Compound & Space group & System & Theory & Remark & Result \\
\hline
CH$_{2}$C(CH$_{2}$)NCH on Si-terminated CoSi$_{2}$(111) & - & - & optB88-vdW//rev-vdW-DF2 & the same calculation in rev-vdW-DF2 missed its lab check & formation energy (against CH4(g), NH3(g) and H2(g)) 4.65 eV \\
H interstitial near the amorphous ZrO$_{2}$/amorphous Al$_{2}$O$_{3}$ interface & - & d = 1.7 Å from interface 1 into a-Al$_{2}$O$_{3}$, bonding: 1 O (q = +1), 1 Al (q = -1), E$_{F}$ = VBM of a-ZrO$_{2}$, reference: molecular H$_{2}$ & HISS & one site in one model; not checked against measurements & formation energy (charge +1) -3.84 eV; formation energy (charge -1) 4.94 eV \\
the reaction MoCp(CO)2(NO)* → Mo(CO)2(NO)* + (Cp)* on Mo(110) & - & - & RPBE//rev-vdW-DF2 & this method puts whole depositions too far uphill & reaction energy (each species adsorbed separately) 0.49 eV \\
the gas-phase ion-pair formation e⁻ + AlMe(OAc) → Al(OAc)⁺ + CH3⁻ + e⁻ & - & - & PBE0-D3(BJ)//ωB97X-D3(BJ) & not checked against measurements & thermochemical threshold energy at 0 K 9.83 eV \\
rock salt Al0.83Sc0.17N with compensating vacancies on 4.17% of the cation sites and compensating vacancies on 4.17% of the N sites & - & fully relaxed, single Al$_{38}$Sc$_{8}$N$_{46}$ SQS & DFT-LDA & - & lattice constant a 4.105 Å \\
chain-C6 adsorbed on Si-terminated TaSi2(10-12) & - & chain-C6: a chain of bare carbon atoms & RPBE//rev-vdW-DF2 & the same calculation in rev-vdW-DF2 missed its lab check & formation energy (against CH4(g) and H2(g)) 10.81 eV \\
oxygen–fluorine neutral-atom pair in isolation & - & zero of energy at infinitely separated atoms, lowest electronic state obtained & scalar-relativistic CCSD(T) & not checked against measurements; the basis may hold a barely bound electron too tightly & interaction energy (0.7 Å apart) 48.49 eV \\
pre-reaction adduct of MoOCl$_{4}$ with Si(OCH$_{3}$)(OSiH$_{3}$)$_{3}$ on the gas-phase route to MoO(OSi(OSiH$_{3}$)$_{3}$)Cl$_{3}$ + CH$_{3}$Cl & - & singlet; second reactant: a molecular model of a methoxy group; surface modeled: silica & ωB97X-D3(BJ) & - & entropy at 298 K and 1 bar relative to the separated reactants -212.7 J/(mol K); total Hirshfeld charge on the first reactant's atoms 0.05 e \\
β-Ga2O3 & C2/m & Mn on Ga's site, charge +1, spin 3/2, on the Ga site with 6 O at a mean 2.00 Å, about Cs symmetry, nucleus: Ga with 6 O at 1.92 to 2.13 Å, 3.06 Å from the atom with the most spin, mean of 2 alike & r2SCAN on HSE06 geometries & - & quadrupole coupling eQVzz/h of ⁶⁹Ga 15.3 MHz; net spin on the atom (in its Voronoi cell) 0.005 electrons \\
pristine m-WO$_{3}$(001) & - & ordered monolayer of the sulfonic acid C10H5F17O3S (R-SO3H → RSO3* + H*, R = 1H,1H,2H,2H-perfluorodecyl, H* on a surface anion), molecular coverage 3.69 nm⁻², 2 per periodic cell & rev-vdW-DF2 & not checked against measurements; protons moved, so the layer isn't quite the equation's product & reaction energy per molecule (from the uncoated surface and the gas, negative if favourable) -2.09 eV; reaction energy per area (from the uncoated surface and the gas, negative if favourable) -7.7 eV/nm² \\
amorphous 2:3:1 indium-gallium-zinc oxide & - & In atom (neighbours O at 2.10, 2.11, 2.17, 2.18, 2.22 and 2.49 Å; nearest metal Ga at 2.99 Å), quenched structure 1, no defects & r2SCAN meta-GGA & not checked against measurements; a learned potential made the glass & initial-state In 1s binding-energy shift (relative to its element's mean in the defect-free film) 0.16 eV \\
gas-phase ligand exchange Pt(MeCp)(CH3)3 + BH3 → PtH(MeCp)(CH3)2 + BH2CH3 & - & - & ωB97X-D3(BJ) & - & Pt-H distance (new bond in the first product) 1.54 Å; Pt-H Mayer bond order (new bond in the first product) 0.87; Hirshfeld charge on the Pt in the first product 0.41 e; B-C distance (new bond in the second product) 1.56 Å; B-C Mayer bond order (new bond in the second product) 1.16; Hirshfeld charge on the B in the second product 0.18 e \\
F⁻ formation from gaseous GeFI$_{3}$ by electron-induced ion-pair dissociation, leaving GeI$_{3}$⁺ & - & - & r2SCAN-D4//ωB97X-D3(BJ) & not checked against measurements & thermochemical threshold energy at 0 K 9.06 eV \\
thermal ALD of rhodium on Rh(111) from (acetylacetonato)(1,5-cyclooctadiene)rhodium and CH$_{3}$CH(CH$_{3}$)OH & - & doses: 10 Pa for 2 s then 100 Pa for 10 s, with 5 s purges, acac: acetylacetonate, cod: 1,5-cyclooctadiene & a mean-field microkinetic model on optB88-vdW//rev-vdW-DF2 (worse than guessing on published processes) & this model missed its lab check; the model has no sink for the precursor's carbon, so any that stays limits growth; no growth of Rh, with solid C favoured; that may be false, as this functional puts deposition too far uphill & net Rh growth per cycle (200 °C) 0.00 atoms/nm²; net Rh growth per cycle (300 °C) 0.00 atoms/nm²; net Rh growth per cycle (400 °C) 0.00 atoms/nm² \\
hydrogen transfer from adsorbed CH$_{2}$NH to the Si-terminated HfSi(210) surface (b < c < a setting) to form adsorbed CHNH & - & - & rev-vdW-DF2 & - & C-H distance in the transition state (breaking bond) 1.65 Å; magnitude of the transition state's imaginary frequency (rigid slab) 955 cm-1; net Bader charge on the adsorbate in the transition state -1.48 e; zero-point correction to the forward barrier -0.16 eV \\
amorphous 1:1:2 indium-gallium-zinc oxide & - & Ga atom (bonded to 4 O; 3.05 Å from the defect) at an O vacancy (charge 0; the missing O was bonded to 2 In and 2 Zn; nearest metals Zn at 1.7 Å, In at 2.2 Å, In at 2.6 Å, Zn at 3.0 Å and Ga at 3.1 Å) & HSE06 on r2SCAN geometries & such values missed their lab check; a learned potential made the glass & quadrupole coupling C_Q of ⁷¹Ga 12.2 MHz \\